Simulation summary

When a 2D sheet of ordered Hf<sub>0.5</sub>Zr<sub>0.5</sub>Se<sub>2</sub> (+1% equibiaxial in-plane strain) is calculated with PBEsol (remark: doubtful), the effective mass of electrons is 0.31 m0.